DFT results

According to ωB97M-V with measured sublimation enthalpies and rev-vdW-DF2's formation energy of the solid, the reaction MoH2Cp2(g) + 2 SiCl4(g) + 4 H2(g) → MoSi2(s) + 2 CpH(g) + 8 HCl(g) (remark: this method missed its lab check) has a ΔHr at 298 K of 4.31 eV. At the ωB97M-V with measured sublimation enthalpies level, the reaction Ru(cymene)(chd)(g) + 2 CH3CH2OH(g) → Ru(s) + C6H6(g) + 2 CH3CHO(g) + 5 C2H4(g) (chd: 1,3-cyclohexadiene, cymene: p-cymene) (remark: this method missed its lab check) shows a ΔHr at 298 K of 3.27 eV. At the ωB97M(2) with measured sublimation enthalpies and rev-vdW-DF2's formation energy of the solid level, the reaction 2 Co(Me-amd)2(g) + 11 AlH3(N(CH3)3)(g) → Co2Al9(s) + 2 AlH2(Me-amd)(g) + 11 N(CH3)3(g) + 2 CH3CN(g) + 2 HCN(g) + 31/2 H2(g) + 2 CH4(g) (Me-amd: N,N'-dimethylacetamidinate) (remark: the same calculation in ωB97M-V missed its lab check) shows a ΔHr at 298 K of -2.79 eV. At the CCSD(T) with measured sublimation enthalpies and rev-vdW-DF2's formation energy of the solid level, the reaction Ni(CH2CHCH2)Cp(g) + 2 SiH3CH3(g) → NiSi2(s) + 5 C2H2(g) + 6 H2(g) shows a ΔHr at 298 K of 9.40 eV.